DFT results

Task: estimate the r2SCAN+rVV10 result for P63/mmc Ti(0001) on P63mc MgTe(10-10), fit 2.
Answer: shortest distance across the interface 2.85 angstrom and dipole potential step across the interface 0.745 eV

Q: What does r2SCAN+rVV10 give for a hcp Os(10-10)/cubic TaN(100) stack?
A: The W_sep is 4.42 J m⁻², the shortest distance across the interface is 2.37 angstrom and the junction contact potential is 2.05 eV.